The Si-Sn pair (SiAs–SnGa) in zinc-blende GaAs (charge 0, atom: Sn with 1 Si at 2.53 Å and 3 As at 2.61 Å, part of the defect) was studied in PBEsol ΔSCF on r2SCAN geometries (remark: such values missed their lab check, which had only other elements; one k-point can split like atoms by about 0.3 eV), where its core-level Sn 3d binding-energy shift (relative to Sn on Ga's site at charge +1) equals -0.53 eV.
The Mg-Sn pair (MgGa–SnGa) in α-GaN (charge 0, atom: Sn with 4 N at 2.01 to 2.07 Å, part of the defect) was studied in r2SCAN ΔSCF (remark: such values missed their lab check, which had only other elements), where its core-level Sn 3d binding-energy shift (relative to Sn on Ga's site at charge +1) equals -0.48 eV, its initial-state part of the Sn 3d shift (relative to Sn on Ga's site at charge +1) equals -0.49 eV and its final-state (screening) part of the Sn 3d shift (relative to Sn on Ga's site at charge +1) equals 0.01 eV.
Within PBEsol ΔSCF on r2SCAN geometries, Na on the Sn site (NaSn) in romarchite (SnO) (charge -1, atom: Sn with 4 O at 2.16 to 2.28 Å, 3.4 Å from the defect) (remark: such values missed their lab check, which had only other elements) is found to have a core-level Sn 3d binding-energy shift (relative to the perfect crystal) of -0.34 eV.